rev-vdW-DF2 gives the reaction H2* → 2 H* on Mo(321) precovered with 10.8 F per nm² (1.11 nm² cell) (remark: this method missed its lab check on clean surfaces' barriers) a forward barrier E_a,fwd, referenced to the adsorbed reactant of 0.42 eV, a reverse activation energy relative to the separately adsorbed products of 0.88 eV and a transition-state energy relative to the gas-phase reactant of 0.34 eV.
rev-vdW-DF2 predicts that the reaction N2* → 2 N* on Co/Si-terminated CoSi2(110) (remark: this method missed its lab check; a much lower path may exist) has a forward barrier E_a,fwd, referenced to the adsorbed reactant of 1.84 eV and a transition-state energy relative to the gas-phase reactant of 1.18 eV.
rev-vdW-DF2 predicts that *BHCl2 → *BHCl + *Cl over Rh(211) (remark: this method missed its lab check) has a forward barrier E_a,fwd, referenced to the adsorbed reactant of 0.17 eV and a transition-state energy relative to the gas-phase reactant of -1.90 eV.
rev-vdW-DF2 predicts that the elementary step *C2H4 → *CH2CH + *H over Sc/Si-terminated ScSi(010) (lattice parameters ordered c < a < b) (remark: this method missed its lab check) has a forward barrier E_a,fwd, referenced to the adsorbed reactant of 0.90 eV and a transition-state energy relative to the gas-phase reactant of -0.02 eV.
rev-vdW-DF2 predicts that the reaction Al(CH3)(Cp)* → Al(Cp)* + CH3* on Al/Co-terminated CoAl(110) (remark: this method missed its lab check) has a forward barrier E_a,fwd, referenced to the adsorbed reactant of 1.04 eV.
r2SCAN+rVV10//rev-vdW-DF2 gives the reaction C2* → 2 C* on Si-terminated C54-TiSi2(111) (remark: the same calculation in rev-vdW-DF2 missed its lab check) a forward barrier E_a,fwd, referenced to the adsorbed reactant of 1.04 eV.
optB88-vdW//rev-vdW-DF2 gives the reaction CH3CHCH2* → CH2CHCH2* + H* on Ir(211) (remark: the same calculation in rev-vdW-DF2 missed its lab check) a forward barrier E_a,fwd, referenced to the adsorbed reactant of 0.27 eV and a transition-state energy relative to the gas-phase reactant of -1.69 eV.
rev-vdW-DF2 gives the dissociation of adsorbed SiCl2OH into adsorbed SiClOH and adsorbed Cl on the Ru/Si-terminated (110) surface of CsCl-type RuSi (remark: this method missed its lab check) a forward barrier E_a,fwd, referenced to the adsorbed reactant of 0.63 eV.
r2SCAN+rVV10//rev-vdW-DF2 predicts that the decomposition of chemisorbed or physisorbed Al(C2H5)Cl2 to surface-bound Al(C2H5)Cl and Cl on Al/Ni-terminated NiAl(110) (remark: the same calculation in rev-vdW-DF2 missed its lab check; the saddle has no imaginary mode on a rigid slab) has a forward barrier E_a,fwd, referenced to the adsorbed reactant of 0.31 eV and a transition-state energy relative to the gas-phase reactant of -1.47 eV.
optB88-vdW//rev-vdW-DF2 gives the reaction CH3NH2* → CH3NH* + H* on Si-terminated hexagonal MoSi2(10-11) (remark: the same calculation in rev-vdW-DF2 missed its lab check) a forward barrier E_a,fwd, referenced to the adsorbed reactant of 0.92 eV and a transition-state energy relative to the gas-phase reactant of -0.34 eV.
rev-vdW-DF2 gives H loss from CH3CH2CH2* to give CH3CH2CH* and H* on the N-terminated (10-11) facet of epsilon-TaN (remark: this method missed its lab check) a forward barrier E_a,fwd, referenced to the adsorbed reactant of 0.82 eV.
r2SCAN+rVV10//rev-vdW-DF2 gives the reaction SiH2OC(CH3)(CHC(CH3)(O))* → acac* + SiH2* on Co(0001) (acac: acetylacetonate) (remark: the same calculation in rev-vdW-DF2 missed its lab check; the saddle has no imaginary mode on a rigid slab; the barrier may be far too high, as the path may not begin at the reactant's lowest pose) a forward barrier E_a,fwd, referenced to the adsorbed reactant of 0.88 eV.
RPBE//rev-vdW-DF2 gives the C2H5* fragmentation step giving CH3* + CH2* on an Ru(10-11) slab a forward barrier E_a,fwd, referenced to the adsorbed reactant of 0.97 eV.
optB88-vdW//rev-vdW-DF2 gives the reaction SiH3I* → SiH3* + I* on Si-terminated NiSi2(111) (remark: the same calculation in rev-vdW-DF2 missed its lab check) a forward barrier E_a,fwd, referenced to the adsorbed reactant of 0.37 eV and a transition-state energy relative to the gas-phase reactant of -0.10 eV.
RPBE//rev-vdW-DF2 predicts that SiF2* → SiF* + F* on the Si-terminated Mo5Si3(110) surface has a forward barrier E_a,fwd, referenced to the adsorbed reactant of 1.04 eV and a transition-state energy relative to the gas-phase reactant of -0.71 eV.
RPBE//rev-vdW-DF2 gives CH2OH* → CH2* + OH* on Al-terminated γ-TiAl(110) a forward barrier E_a,fwd, referenced to the adsorbed reactant of 0.64 eV.